PET-MAD-S 1.6 (machine-learned potential) gives tetragonal Ti4ZnRh (P4/nmm) (at a pressure of 16 GPa) a volume of 14.1 Å^3/atom.

r2SCAN gives triclinic Pd2Cu13 (P-1) a volume of 12.0 Å^3/atom.